Simulation summary

compound & system & functional & remark & result \\
\hline
Hf_Mo with an adjacent Te vacancy in freestanding single-layer 2H-MoTe2 & - & hybrid DFT (HSE06) & not checked against measurements & pairing energy for neutral pair from neutral constituents (positive means attraction) 0.35 eV \\
clean (001) surface of C54-type TiSi2 & HfCl4 adsorbed on a full inhibitor layer of (dimethylamino)trimethylsilane (bound by SiMe3(NMe2) → SiC3H9* + C2H6N*; 1.3 per nm²), less one molecule per cell,, lateral cell area: 1.57 nm² & optB88-vdW//r²SCAN+rVV10 & not checked against measurements; its electronic state is in doubt; the slab has a lower form & E_ads of the molecule (negative = bound) -3.67 eV \\
reduced-density amorphous InGaZnO4 (ρ = 4.75 g cm⁻³) & O atom (bonded to 1 In and 2 Ga; 3.64 Å from the defect) at interstitial H (charge +1; as a hydroxyl; nearest metals Ga at 2.5 Å, Ga at 2.5 Å, Zn at 2.6 Å, In at 2.9 Å and In at 3.2 Å) & LAK on r²SCAN geometries & such values missed their lab check; a learned potential made the glass; the structure isn't a minimum in HSE06 & ¹⁷O C_Q 4.54 MHz \\
gaseous PdBr2 & name: palladium dibromide & ωB97X-D3(BJ) & - & harmonic vibrational frequency of mode 1 of 3 (ascending order) 81 cm^-1; harmonic vibrational frequency of mode 2 of 3 (ascending order) 295 cm^-1; harmonic vibrational frequency of mode 3 of 3 (ascending order) 301 cm^-1 \\
second transition state in the aqueous cleavage of the Si-C bond of Si(OH)F2-CH2SiH3 (a cluster model of SiC or SiCO) by HF2⁻ & 3 further explicit waters, etchant at 1 mol/L, associative path; at this point: Si-O breaks and H transfer & B3LYP-D4/C-PCM & - & Si-C bond distance (bond to the leaving group) 1.870 Å; imag. freq. (abs. value) 94 cm^-1 \\
monolayer NbOBr2 in the NbOI2 structure & at -2% strain along the halogen-bridged axis with the other axis held, in a form with no polar shift, on the polar form's lattice & DFT (LDA) & not checked against measurements; it has no polar well & ΔE relative to the polar phase 0.01 meV per 8-atom cell \\
SiH/Rh(211) & simulation cell of 1.07 nm² in the surface plane & r²SCAN+rVV10//rev-vdW-DF2 & lies above a mixture of thinner and denser layers in rev-vdW-DF2; the slab's lower magnetic state isn't used & ΔEf per adsorbate at 13.1 nm^-2 vs. SiH4(g) and H2(g), mean -1.79 eV \\
gaseous MoOCl(OiPr) & name: chloro(isopropoxo)oxomolybdenum & PBE0-D3(BJ)//ωB97X-D3(BJ) & the singlet is spin-contaminated, so the true gap may differ much & singlet–triplet electronic energy gap (ES − ET) 0.24 eV \\
diamond-cubic Ge & Bi at a substitutional site, at the experimental lattice parameters, charge state +1 & DFT (r2SCAN) & - & mean QTAIM charge q(Ge) of 4 atoms 2.7 Å from the centre of the defect -0.01 e; mean QTAIM charge q(Ge) of 11 atoms 4.1 Å from the centre of the defect 0.01 e \\
the gas-phase oxidative addition Rh(C2H4)2(acac) + HCl → RhH(C2H4)2(acac)Cl & acac: acetylacetonate & PW6B95-D3(BJ)//ωB97X-D3(BJ) & the same calculation in ωB97M-V missed its lab check on activation energies & enthalpy barrier at 298 K with respect to the free reactants on the singlet potential energy surface 64.0 kJ/mol \\
amorphous oxide with a metal composition of In:Ga:Zn = 2:1:3 & O atom (bonded to 3 In and 1 Zn; 3.14 Å from the defect) at an O vacancy holding one H (charge +1; as H on metal; the missing O was bonded to 1 In and 2 Zn; nearest metals Zn at 2.0 Å, Zn at 2.2 Å, In at 2.5 Å, Zn at 3.0 Å and In at 3.1 Å) & HSE06 on r²SCAN geometries & such values missed their lab check; a learned potential made the glass & ¹⁷O C_Q 2.73 MHz \\
interstitial H near the pseudomorphic Al0.25Ga0.75N/GaN(0001) interface & 2.7 Å into the GaN from interface 1, the Ga face, (0001), of GaN against Al0.25Ga0.75N, bonded to 1 Ga + 1 N at charge +1, bonded to 3 Ga at charge -1 & hybrid DFT (HSE06) & one site in one model; this method missed its lab check; includes rebonding & configuration coordinate displacement ΔQ for the +1/-1 transition 7.6 amu^½ Å \\